formula, space group, case, method, remark, result
Si substituting for Al at the Σ9 (221)[1-10] symmetric tilt grain boundary in CsCl-type RuAl, -, 1.25 solute atoms per nm², LAK + Landauer transport, the same calculation in r2SCAN missed its lab check on pure metals' clean boundaries; may not be converged, specific resistance added to the clean boundary's -0.031 fΩ m²; specific resistance 0.870 fΩ m²; mean electron reflection probability 54.5 %; Landauer conductance per area 0.6265 ×10¹⁵ S/m²
isolated neutral N–Lu atom pair, -, "spin-polarized (unrestricted), lowest state found", scalar-relativistic MP2, unlike r2SCAN's, net number of unpaired spins (1.6 Å apart) 2
gas-phase reaction MoF3(OH)2 → MoF3(OH) + OH, -, -, ωB97M-V//PBE0-D3(BJ), not checked against measurements, bond dissociation enthalpy at 298 K 331.8 kJ/mol; Gibbs energy of reaction at 298 K and 1 bar 280 kJ/mol; Gibbs energy of reaction at 500 K and 1 bar 245 kJ/mol; Gibbs energy of reaction at 700 K and 1 bar 211 kJ/mol
B-substituted wurtzite Al0.67Sc0.33N (16.7% cation-site substitution), -, "(0001) film, +1% biaxial strain, one Al24Sc16B8N48 SQS", PBEsol, not checked against measurements, lattice constant a 3.255 Å; lattice constant c 4.783 Å
O interstitial in 5:1:3 (In:Ga:Zn) amorphous In-Ga-Zn oxide, -, "site hosting a peroxide anion at net defect charge 0, cation–O distances 1.97 Å (Zn) and 2.35 Å (In) for one atom, 2.11 and 2.16 Å (both In) for the other, electron chemical potential at the CBM, ½O2 reference state", r2SCAN, "a learned potential made the glass; not checked against measurements, and a related check on crystals missed; a single hole may be bound too weakly; one site in one model", formation energy (charge -1) 0.44 eV
the gas-phase dissociative electron attachment e⁻ + SiH3O → Si(O)H2 + H⁻, -, parent molecule: siloxy radical, ωB97M-V//ωB97X-D3(BJ), not checked against measurements, thermochemical threshold energy at 0 K 0.52 eV
pristine molybdenum (110) substrate, -, "C atom (bonded to 3 H and Hf, and to 2 Mo of the surface) of intact adsorbed HfCp2Me2, coverage 0.89 × 10¹⁴ cm⁻²", r2SCAN ΔSCF on r2SCAN+rVV10 geometries, "not checked against measurements; partly dissociated, with a bond stretched by over 18%; at best metastable, as a reacted form is lower", "core-level C 1s binding-energy shift (relative to C bonded to 3 H and Hf in gaseous HfCp2Me2, after adding the adsorbate-free surface's work function) 0.73 eV; initial-state part of the C 1s shift (relative to C bonded to 3 H and Hf in gaseous HfCp2Me2, after adding the adsorbate-free surface's work function) 3.42 eV; final-state (screening) part of the C 1s shift (relative to C bonded to 3 H and Hf in gaseous HfCp2Me2, after adding the adsorbate-free surface's work function) -2.69 eV"
"amorphous SiOC (9 at.% C, no H, modeled as Si42C10O64)", -, "one N2 molecule, energetically preferred site in one glass model, centered 3.24 Å from the nearest atom of the unperturbed network, closest approach N–O at 3.20 Å, guest at rest", r2SCAN+rVV10, "the glass is a bond-switching model; for the intact gas, which may also react with the glass", Bader charge of the molecule 0.00 e; bond length in the molecule 1.112 Å; largest displacement of an atom of the glass 0.02 Å; strain energy of the glass 0.00 eV
bare Cu(111), -, "reaction [C8H17S]* + Ru(EtCp)2 → EtCp* + [C8H17S]Ru(EtCp) (Ru(EtCp)2 = bis(ethylcyclopentadienyl)ruthenium) at a full inhibitor layer of 1-octanethiol (bound by OctSH → C8H17S* + ½ H2; 6.1 per nm²), 1.48 nm² cell, gas at 10 Pa", transition-state theory on r2SCAN+rVV10, "not checked against measurements; an inhibitor lifts off the surface, over an unknown barrier; from a constrained structure, not a true saddle; the final products' energy is unknown; with estimated vibrations", "log10 of the net rate per site in s⁻¹, ignoring competing reactions (150 °C) -98.5; log10 of the net rate per site in s⁻¹, ignoring competing reactions (250 °C) -79.8; log10 of the net rate per site in s⁻¹, ignoring competing reactions (350 °C) -67.1"
the gas-phase dissociative electron attachment e⁻ + PH(OMe) → P(OMe) + H⁻, -, -, ωB97M-V//ωB97X-D3(BJ), not checked against measurements, thermochemical threshold energy at 0 K 2.40 eV
gas-phase reaction Fe(Me-amd)2 → Fe(Me-amd) + Me-amd, -, "Me-amd: N,N'-dimethylacetamidinato", ωB97M(2)//PBE0-D3(BJ), not checked against measurements; a ground state's spin is unsure, bond dissociation enthalpy at 298 K 405.9 kJ/mol
Si3Ge (P-4m2) with Al on 6.25% of the Ge sites (7.5×10²⁰ cm⁻³), -, "ordered alloy, periodic array of neutral dopants, at the undoped r2SCAN lattice, no spin-orbit coupling", TASK on r2SCAN geometries, not checked against measurements, Fermi level below the valence band edge (undoped host with as many holes in jellium) 0.317 eV
Co(CH2CHCH2) on Co/Si-terminated CoSi(100) in the presence of preadsorbed silicon (15.4 × 10¹⁴ atoms/cm²), -, cell cross-section 1.17 nm^2, rev-vdW-DF2, "the surface itself rearranges; the layer rearranges into a higher form than its reference, and a lower one may exist", shortest bond from adsorbate Co to surface Si 2.18 Å; shortest bond from adsorbate C to surface Si 1.91 Å; longest Co-C bond length within the adsorbate 2.12 Å; longest C-H bond length within the adsorbate 1.10 Å; longest C-C bond length within the adsorbate 1.51 Å
NiSi2, Fm-3m, Sn substituting for Ni, RPBE, not checked against measurements, relaxation volume 28.1 Å³; slope of the formation energy with tensile biaxial strain in the (001) plane -141 meV/%; slope of the formation energy with tensile strain under uniaxial stress along [100] -41 meV/%
gaseous FeH(CO)3, -, name: tricarbonylhydridoiron, ωB97X-D3(BJ), -, zero-point energy 0.870 eV; lowest harmonic wavenumber 82 cm-1; highest harmonic wavenumber 2208 cm-1
pristine iridium (111) substrate, -, "O atom (bonded to H and C) of intact adsorbed acetic acid, coverage 0.98 × 10¹⁴ cm⁻²", RPBE ΔSCF on r2SCAN+rVV10 geometries, -, "core-level O 1s binding energy (from the Fermi level, calibrated to one measured line) 533.04 eV"